{"formula": "HoCuS2", "sg": "Pnma", "case": "(101) face, top layer S, then Cu, from the bulk band edges", "xc": "HSE", "remark": "4f levels left out", "EA [eV]": 3.49}
{"formula": "Cu2Ga2Se3S", "sg": "C2", "case": "(11-1) face, top layer GaSe2, then Cu, from the bulk band edges", "xc": "r²SCAN", "EA [eV]": 4.38}
{"formula": "α-PrB3O6", "case": "(110) face, top layer O, then O and B, from the bulk band edges", "xc": "r²SCAN", "remark": "4f levels left out", "EA [eV]": 1.71}
{"formula": "MgInBr3", "sg": "Pnma", "case": "(100) face, top layer In, then Br, Br, Mg, In, Br, Br and Mg, from the bulk band edges", "xc": "r2SCAN+rVV10", "EA [eV]": 2.72}
{"formula": "GaAl3N4", "sg": "Pm", "case": "(010) face, top layer Al2N2, then GaAlN2, from the bulk band edges", "xc": "r²SCAN", "EA [eV]": 1.97}
{"formula": "Ba2ZnB6O12", "sg": "P-1", "case": "(-113) surface, ending in O over O and O, from the bulk band edges", "xc": "HSE", "EA [eV]": 1.51}
{"formula": "α-Sr3(PO4)2", "case": "(0001) face, top layer Sr, then 3 O, from the bulk band edges", "xc": "r²SCAN", "EA [eV]": -1.85}
{"formula": "AgInTeSe", "sg": "Cc", "case": "(11-1) face, top layer Te, then In, Te and In, from the bulk band edges", "xc": "r2SCAN+rVV10", "EA [eV]": 4.84}
{"formula": "Cd3BeSe4", "sg": "P-43m", "case": "(100) face, top layer half a layer of Cd, then 2 Se, from the bulk band edges", "xc": "HSE", "EA [eV]": 3.76}
{"formula": "CaAl2Ge2O8", "sg": "P-3", "case": "(10-11) face, top layer O, then Al, from the bulk band edges", "xc": "HSE", "EA [eV]": 3.29}
{"formula": "Ba3Mn2IrO9", "sg": "R-3m", "case": "(10-11) face, top layer BaO, then Ba, from the bulk band edges", "xc": "HSE", "EA [eV]": 2.17}
{"formula": "Ba2GeAs2", "sg": "P2_1/c", "case": "(001) face, top layer Ge, then Ba, from the bulk band edges", "xc": "HSE", "EA [eV]": 2.40}
{"formula": "LaOS", "sg": "Cmce", "case": "(110) surface, ending in La over S, from the bulk band edges", "xc": "HSE", "EA [eV]": 1.18}
{"formula": "Sr3Ge2As4", "sg": "P2_1/c", "case": "(010) face, top layer Sr2As, then As, from the bulk band edges", "xc": "HSE", "EA [eV]": 2.92}
{"formula": "GaAl2N3", "sg": "Cm", "case": "(101) face, top layer Al3N3, then Ga2AlN3, from the bulk band edges", "xc": "r²SCAN", "EA [eV]": 2.20}
{"formula": "CuAuSe4", "sg": "P2_1/m", "case": "(10-1) face, top layer Se, then 2 Se, from the bulk band edges", "xc": "r²SCAN", "EA [eV]": 5.05}
{"formula": "Sr6Y2Al4O15", "sg": "C2", "case": "(100) face, top layer O, then O and SrYO, from the bulk band edges", "xc": "r²SCAN", "EA [eV]": 1.31}
{"formula": "Cs2CoF6", "sg": "Fm-3m", "case": "(331) face, top layer 2 F, then Cs, from the bulk band edges", "xc": "r2SCAN+U", "EA [eV]": 5.73}
{"formula": "YWB4", "sg": "Pbam", "case": "(010) face, top layer B, then B and Y, from the bulk band edges", "xc": "r²SCAN", "EA [eV]": 4.16}
{"formula": "CH3CoNa3O7P2", "sg": "P21/m", "case": "(001) surface, ending in 2 Na over O, from the bulk band edges", "xc": "r2SCAN+rVV10", "EA [eV]": 0.49}
{"formula": "C2H10CdCl4N2", "sg": "P2_1/c", "case": "(100) face, top layer H, then 2 H, from the bulk band edges", "xc": "HSE", "EA [eV]": 2.14}
{"formula": "Cu4CdZnSn2S8", "sg": "P-42m", "case": "(001) face, top layer half a layer of Cu, then 2 S and CdSn, from the bulk band edges", "xc": "r²SCAN", "EA [eV]": 4.63}
{"formula": "Cs2LiVO4", "sg": "Cmc2_1", "case": "(041) face, top layer Cs, then CsO, O and V, from the bulk band edges", "xc": "r²SCAN", "EA [eV]": -0.17}
{"formula": "B2S3", "sg": "P2_1/c", "case": "(100) face, top layer B, then 2 S and B, from the bulk band edges", "xc": "r2SCAN+rVV10", "EA [eV]": 4.32}
{"formula": "Si2TeSe3", "sg": "Cm", "case": "(20-1) face, top layer Se, then Te, from the bulk band edges", "xc": "r2SCAN+rVV10", "EA [eV]": 4.07}
{"formula": "Cu2BeGeTe4", "sg": "I-4", "case": "(103) face, top layer Cu, then Te, from the bulk band edges", "xc": "HSE", "EA [eV]": 4.93}
{"formula": "Ba4RhO6", "sg": "R-3c", "case": "(11-20) face, top layer 2 Ba, then 2 O, from the bulk band edges", "xc": "HSE", "EA [eV]": 1.70}
{"formula": "Cd2Zn2TeSe3", "sg": "C2", "case": "(11-1) surface, ending in ZnSe over CdSe, from the bulk band edges", "xc": "r2SCAN+rVV10", "EA [eV]": 4.48}
{"formula": "In2Cr3F8", "sg": "P-1", "case": "(01-1) surface, ending in In (out of InF) over F, F, Cr, InF, F, Cr, F, F (out of InF) and Cr, from the bulk band edges", "xc": "r2SCAN+U+rVV10", "EA [eV]": 2.86}
{"formula": "AgCd2GaSe4", "sg": "I-42m", "case": "(110) surface, ending in Se over 2 Cd, from the bulk band edges", "xc": "r2SCAN+rVV10", "EA [eV]": 4.95}
{"formula": "Ca3PI3", "sg": "I4_132", "case": "(100) face, top layer Ca, then CaPI3, from the bulk band edges", "xc": "HSE", "EA [eV]": 2.42}
{"formula": "CdZn3Se4", "sg": "P-4m2", "case": "(001) face, top layer half a layer of Zn, then Se and Cd, from the bulk band edges", "xc": "r2SCAN+rVV10", "EA [eV]": 4.06}